First-principles data

HSE06 hybrid DFT predicts that Al-site Ag (Ag(Al)) in cubic AlAs (remark: this charge state isn't settled) has a nearest-neighbour Ag–As distance, charge state +1 of 2.52 Å and an Ag displacement from the ideal lattice site, charge state +1 of 0.03 Å. DD-RSH-CAM predicts that Al-site Ag (Ag(Al)) in CuAu-ordered GaAlAs2 (space group P-4m2) (an ordered alloy) (remark: this charge state isn't settled) has a nearest-neighbour Ag–As distance, charge state -2 of 2.53 Å and an Ag displacement from the ideal lattice site, charge state -2 of 0.02 Å.